First-principles data

Within DFT (r2SCAN), Sc2Zn7 (Cmcm) is found to have an absorption of a small sphere in water (400 to 700 nm) of 14 μm²/μm³ and an absorption of a small sphere in water (700 to 1350 nm) of 3.7 μm²/μm³.